Simulation summary

crystal; space group; case; functional; remark; net magnetic moment [μB/atom]
Cr2SbTe; P-6m2; (0001) in-plane biaxial strain of +2.4%; PBEsol; -; 1.54
FeCo2Pt; P2/m; +1.12% [010]/[100] shear strain; revTPSS; -; 1.64
L21 MnNi2Si; -; -; PBE; -; 0.94
ErGa3; Pm-3m; 10 GPa; PBEsol; -; 0.61
NaLiMn2S4; Pmm2; +1% equibiaxial strain in (001), other strain components zero; PBE; not the ground state; 1.00
CrCl3; -; atomically thin sheet; SCAN; -; 0.75
ordered Ta0.25Nb0.75Co2; P3m1; AFM stacking of FM (11-20) layers; vdW-DF; doubtful; 0.00
Sr2RuBiO6; Fm-3m; -; r²SCAN; not the ground state; 0.30
K6MnO4; P63mc; spins alternating (0001) planes; vdW-DF-C09; -; 0.00
MnFe2Ni9; Cmmm; +3% biaxial strain in the (100) plane; PBE; -; 1.22
La2FeScO6; P4/mmm; -; HSEsol; -; 0.30
MnCd; Pm-3m; -; revTPSS; -; 0.00